DFT results

Task: estimate the transition-state theory on rev-vdW-DF2//r2SCAN+rVV10 (no better than guessing on published processes) result for the initial uptake of PH3 with no inhibitor on bare Si(100), with buckled dimers (p(2×2)) versus amorphous Si2N2O with 1.7 NH2, 3.4 OH and 3.4 NH per nm² (precursor pressure at the surface 10 Pa) (remark: this method missed its lab check on sticking probabilities; first steps on ideal surfaces, not a film's selectivity; one patch of a glass that a learned potential made; the limits are for a further step that takes 1 s or no time; the slab has a lower form; this approach missed its lab check on selectivity; uptake on bare Si may be too low).
Answer: lower bound on log10 of the uptake rate on bare silicon relative to Si2N2O at 400 °C 12.6, lower bound on log10 of the uptake rate on bare silicon relative to Si2N2O at 500 °C 9.4, lower bound on log10 of the uptake rate on bare silicon relative to Si2N2O at 600 °C 6.8, upper bound on log₁₀[r_uptake(bare Si)/r_uptake(Si2N2O)] at T = 400 °C 18.6, upper bound on log₁₀[r_uptake(bare Si)/r_uptake(Si2N2O)] at T = 500 °C 16.9 and upper bound on log₁₀[r_uptake(bare Si)/r_uptake(Si2N2O)] at T = 600 °C 15.4